NiAs-type TiSe (space group P63/mmc), Cd substituting for Ti, 1 in 18
functional: SOGGA11
average DOS within approximately ±0.4 eV of the Fermi level: 0.783 states/eV per atom

Ge2MgRu2 (space group P4/mbm), Pt on the Ru site, 1-in-12 replacement
functional: PBEsol
average DOS within approximately ±0.4 eV of the Fermi level: 0.369 states/eV per atom

Ba4Pd3 (space group I-43d), neutral Ba monovacancy, supercell size: 28 atoms
functional: r2SCAN
average DOS within approximately ±0.4 eV of the Fermi level: 0.504 states/eV per atom

AlCoLa (space group Pbcm)
functional: PBEsol
average DOS within approximately ±0.4 eV of the Fermi level: 0.781 states/eV per atom

Zr2C (space group P-3m1)
functional: LDA
average DOS within approximately ±0.4 eV of the Fermi level: 0.859 states/eV per atom

SnTi2 (space group P6_3/mmc), Er on the Sn site, 16.7% Er substitution
functional: HSE06
remark: doubtful: the cells may be in different spin or electronic states, so their differences needn't come from the stated change
average DOS within approximately ±0.4 eV of the Fermi level: 0.480 states/eV per atom

Cu2Yb (space group P6_3/mmc), Au on the Cu site (site 2 of 2), 4.17% Au substitution
functional: r2SCAN
remark: doubtful: the average over energy may be far from the value at the Fermi level itself, and can even change the other way
average DOS within approximately ±0.4 eV of the Fermi level: 2.789 states/eV per atom

Ag10In3SnSb2 (space group Pm), neutral Sb vacancy (next to 5 Ag, 2 In and 2 Sn), 32-atom cell
functional: vdW-DF-cx
average DOS within approximately ±0.4 eV of the Fermi level: 0.340 states/eV per atom

Ca2CoSn8 (space group P4/mmm), neutral Sn monovacancy (site 2 of 3), supercell size: 33 atoms
functional: vdW-DF3-opt1
average DOS within approximately ±0.4 eV of the Fermi level: 0.521 states/eV per atom

InBi (space group P4/nmm), P substituting for Bi, 1 in 16
functional: LDA
average DOS within approximately ±0.4 eV of the Fermi level: 0.355 states/eV per atom

Hf2Mn3Ga (space group R-3m), neutral Hf-on-Mn antisite, 24-atom cell
functional: HSE06
average DOS within approximately ±0.4 eV of the Fermi level: 0.508 states/eV per atom

ZrTi3N4 (space group Pmmm), Bi substituting for Ti (site 1 of 2), 1 in 12
functional: r2SCAN
average DOS within approximately ±0.4 eV of the Fermi level: 0.355 states/eV per atom

Hf2Ta2CN3 (space group P-3m1), Mo substituting for Ta, 1 in 8
functional: optPBE-vdW
average DOS within approximately ±0.4 eV of the Fermi level: 0.316 states/eV per atom

L12 uranium trialuminide, Sn on the Al site, 1-in-24 replacement
functional: r2SCAN
remark: not the ground state
average DOS within approximately ±0.4 eV of the Fermi level: 0.714 states/eV per atom
spin polarization near the Fermi level: 39.65 %
maximum spin magnetic moment on a single atom: 2.274 μB

CGe7 (space group R3m), -1.6% biaxial strain in the (111) plane
functional: PBEsol
average DOS within approximately ±0.4 eV of the Fermi level: 0.121 states/eV per atom

Co8InZr3 (space group P3m1), Hf on the Zr site (next to 12 Co and 4 Zr), 11.1% Hf substitution
functional: HSE06
remark: doubtful: the cell isn't fully relaxed
average DOS within approximately ±0.4 eV of the Fermi level: 0.388 states/eV per atom
spin polarization near the Fermi level: -2.04 %
total spin moment ms of the cell: 37.38 μB
maximum spin magnetic moment on a single atom: 2.084 μB

AuCu3Zn4 (space group P4/mmm), In on the Zn site, 1-in-16 replacement
functional: HSE06
remark: doubtful: it relaxed to a cell whose proportions differ from the given one's by over 8%
average DOS within approximately ±0.4 eV of the Fermi level: 0.204 states/eV per atom

C3GeSi (space group Cm)
functional: LDA
average DOS within approximately ±0.4 eV of the Fermi level: 0.133 states/eV per atom

CrRu5 (space group Cm), neutral Ru monovacancy (site 2 of 5), supercell size: 36 atoms
functional: r²SCAN+rVV10
average DOS within approximately ±0.4 eV of the Fermi level: 0.906 states/eV per atom

As3SiTi2 (space group P-4m2), neutral As monovacancy (8-fold site), supercell size: 48 atoms
functional: HSE12s
average DOS within approximately ±0.4 eV of the Fermi level: 0.286 states/eV per atom

HfInSe2 (space group R3m)
functional: r2SCAN
average DOS within approximately ±0.4 eV of the Fermi level: 0.410 states/eV per atom

Ti4InN (space group P21/m), Pb substituting for In, 1 in 4
functional: BEEF-vdW
average DOS within approximately ±0.4 eV of the Fermi level: 0.923 states/eV per atom

Hf4C3S (space group R-3m), neutral Hf vacancy (3-fold site), 32-atom cell
functional: r2SCAN
average DOS within approximately ±0.4 eV of the Fermi level: 0.130 states/eV per atom

TiPd (space group P4/mmm), Cu substituting for Pd, 1 in 16
functional: r2SCAN
average DOS within approximately ±0.4 eV of the Fermi level: 1.124 states/eV per atom

AlGa3Li8Rh4 (space group P-43m)
functional: PBEsol
average DOS within approximately ±0.4 eV of the Fermi level: 0.320 states/eV per atom

D019 InNi3, Mo on the Ni site, 1-in-18 replacement
functional: r2SCAN
average DOS within approximately ±0.4 eV of the Fermi level: 0.906 states/eV per atom
spin polarization near the Fermi level: -17.54 %
total spin moment ms of the cell: 2.797 μB
maximum spin magnetic moment on a single atom: 0.305 μB

MoNb4SSe9 (space group R3m), Sb on the Se site (site 8 of 9), 11.1% Sb substitution
functional: rVV10
average DOS within approximately ±0.4 eV of the Fermi level: 0.599 states/eV per atom
spin polarization near the Fermi level: -0.76 %
maximum spin magnetic moment on a single atom: 0.176 μB

Hf3Co2Cu2Au (space group Ama2)
functional: optB88-vdW
average DOS within approximately ±0.4 eV of the Fermi level: 0.690 states/eV per atom

La2P4PtRh3 (space group C222), neutral C interstitial, supercell size: 30 atoms
functional: r2SCAN
average DOS within approximately ±0.4 eV of the Fermi level: 0.368 states/eV per atom

Al8Cu4La (space group C2/m), Cd on the Al site (14-fold site), 1-in-16 replacement
functional: LDA
average DOS within approximately ±0.4 eV of the Fermi level: 0.285 states/eV per atom

Co3NiSi2 (space group Pmn2_1), Fe on the Co site (site 2 of 3), 1-in-12 replacement
functional: HSE06
average DOS within approximately ±0.4 eV of the Fermi level: 0.245 states/eV per atom
spin polarization near the Fermi level: -1.15 %
total spin moment ms of the cell: 15.49 μB
maximum spin magnetic moment on a single atom: 2.813 μB

Al2Ti3 (space group R-3m), vanadium on the Ti site (next to 6 Al and 8 Ti), 1-in-21 replacement
functional: r²SCAN+rVV10
remark: doubtful: the run may have ended in a false, metastable or unconverged electronic or spin state
average DOS within approximately ±0.4 eV of the Fermi level: 0.659 states/eV per atom
spin polarization near the Fermi level: -5.10 %
total spin moment ms of the cell: 11.38 μB
maximum spin magnetic moment on a single atom: 0.869 μB